Simulation summary

cubic Y2O3 (Ia-3), vacancy of O, charge -1, spin 1/2, about C1 symmetry, nucleus: Y with 6 O at 2.25 to 2.34 Å, 3.85 Å from the atom with the most spin by r²SCAN on HSE06 geometries (remark: hardly checked against measurements for such a metal; the orbital term is left out, and may be large; the isotropic part lacks core polarization) -> isotropic ⁸⁹Y hyperfine coupling a -9.66 MHz, axial ⁸⁹Y hyperfine coupling b (A∥ = a + 2b) -0.78 MHz